Calculated properties

[HSE06] hexagonal Co3 Nb2 Sn1(10-10) in P63/mmc, 4.3 Å slab: vacuum work function = 4.0 eV
[HSE06] monoclinic As2 Ga3 P1(010) in Cc, 17.8 Å slab: surface energy σ = 0.8 J/m²
[LDA] hexagonal B3 Ir1(11-20) in P-6m2, 4.4 Å slab: mean density of states in a window of roughly ±0.2 eV centred on EF = 0.426 states/eV per atom
[optB88-vdW] Cu2HfSe3 in P21/m: hole effective mass (harmonic mean over directions) = 0.370 m_e
[LDA+U] trigonal Bi2 Li3 Sm1(10-10) in P-3m1, 4.1 Å slab: net magnetic moment μ = 1.0 μB/atom
[r2SCAN] orthorhombic Fe1 In6 Os1 in Pmn21: formation enthalpy = 0.0 eV per atom
[GW (G0W0 from HSE06)] monoclinic Al1 Ga1 In1 N3 in Cc: calculated widest band gap in the vicinity of the Fermi level = 3.223 eV, calculated E_gap (HOMO-LUMO) = 3.223 eV
[r²SCAN+SOC] orthorhombic Al1 Au2 Pd3(010) in Cmmm, 18.6 Å slab: calculated E_gap = 0.0 eV
[MS-PBEl] rhombohedral In1 Pd4 Sc2 Y1 in R-3m, neutral Sc(Y) defect, periodic cell with 32 atoms: mean density of states in a window of roughly ±0.4 eV centred on EF = 0.569 states/eV per atom
[PBEsol] As1 Pt1 Sr1, (11-20) surface slab, ~11 Å thick, indexed on the ordered crystal's axes, outermost Sr replaced by Na: mean density of states in a window of roughly ±0.2 eV centred on EF = 0.545 states/eV per atom
[PBEsol+DMFT] tetragonal Pt9 Sc2 V1 in P4/mmm, neutral Pt(Sc) defect, periodic cell with 24 atoms: largest screened d-shell local moment in the paramagnetic phase = 0.861 μB, max. instantaneous d moment = 2.046 μB
[r²SCAN+D3(BJ)] tetragonal I1 N1 U1 in P4/nmm, two-dimensional (2D) nanosheet, layer number N = 1 (remark: doubtful): mean density of states in a window of roughly ±0.2 eV centred on EF = 0.564 states/eV per atom, spin polarisation in the vicinity of the Fermi level = 100 %
[PBEsol+DMFT] tetragonal Ga3 Mn1(100) in P42/mnm, 9.2 Å slab: largest screened d-shell local moment in the paramagnetic phase = 3.041 μB, max. instantaneous d moment = 3.288 μB
[SOGGA] MoNiSi in Pnma, (100) surface, 8.9 Å film: mean density of states in a window of roughly ±0.2 eV centred on EF = 0.609 states/eV per atom
[rVV10] trigonal S1 Sb1 in P-3m1, Si(Sb) defect (site 2 of 3), sublattice concentration 1/24: net spin magnetic moment per cell = 0.923 μB, maximum atom-resolved spin moment = 0.172 μB
[PBEsol] orthorhombic Ba3 O7 Sn2 in Cmmm: calculated widest band gap in the vicinity of the Fermi level = 1.870 eV, calculated E_gap (HOMO-LUMO) = 1.870 eV
[r2SCAN] Cu1 Pt2 Si2 Sr1, (10-10) surface slab, ~11 Å thick, indexed on the ordered crystal's axes, outermost Pt replaced by Co: net magnetic moment μ = 0.2 μB/atom
[r²SCAN+rVV10] AuGa2 in Fm-3m (remark: doubtful: it includes the strain energy of another functional's geometry): formation enthalpy = -0.2 eV per atom
[PET-OMat-S (machine-learned potential)] tetragonal iron diindium tetraselenide in I-42m, Ag(Fe) defect, sublattice concentration 1/5: substitution energy E_sub = -0.1 eV
[PBEsol] rhombohedral Lu1 O3 Y1 in R-3: V/N = 14 A^3/atom
[vdW-DF-cx] tetragonal In1 Nb2 Rh2 in I4/mmm (remark: doubtful: the average over energy may be far from the value at the Fermi level itself, and can even change the other way): mean density of states in a window of roughly ±0.4 eV centred on EF = 0.821 states/eV per atom
[r2SCAN] monoclinic La3 Pt8 Y1 in Cm, Ni(Pt) defect (site 1 of 4), sublattice concentration 1/24: substitution energy E_sub = 0.9 eV
[PBEsol+U] AmCl3 in P63/m, (0001) surface, 4.1 Å film: maximum atom-resolved spin moment = 6.130 μB
[HSE06] cubic nickel(II) aluminate in Fd-3m, Zn(Al) defect, sublattice concentration 1/16: mean density of states in a window of roughly ±0.4 eV centred on EF = 0.051 states/eV per atom, spin polarisation in the vicinity of the Fermi level = -97.88 %, net spin magnetic moment per cell = 17 μB, maximum atom-resolved spin moment = 1.907 μB
[r2SCAN] triclinic Al1 Ca2 Cr1 F10 in P-1: net magnetic moment μ = 0.2 μB/atom
[PBEsol] tetragonal Ag1 As4 Cu3 Sr2 in P-4m2, neutral V(As) defect (site 2 of 3), 30-atom supercell, elemental reference states: formation enthalpy = 0.8 eV
[HSE06] monoclinic Cd1 Na1 S3 Sb1(110) in C2/c, 8.5 Å slab: surface energy σ = 0.3 J/m²
[PBEsol+DMFT] C15 TaCo2 in Fd-3m, Ti substituting for Co, 6.25% Ti: largest screened d-shell local moment in the paramagnetic phase = 0.290 μB, max. instantaneous d moment = 1.607 μB
[r2SCAN] tetragonal Cd4 Se1 Te4 Zn1(100) in I-4m2, 4.5 Å slab: surface energy σ = 0.2 J/m²
[r2SCAN] monoclinic C3 Co1 N1 P2 Sr3 in Pm: formation enthalpy = -0.5 eV per atom
[r²SCAN+SOC] tetragonal Nb5 Ta4 Ti1 in P4/mmm: mean density of states in a window of roughly ±0.2 eV centred on EF = 1.526 states/eV per atom
[TASK] tetragonal calcium wolframate(100) in I41/amd, 11.0 Å slab: valence band maximum below the vacuum level = 7.9 eV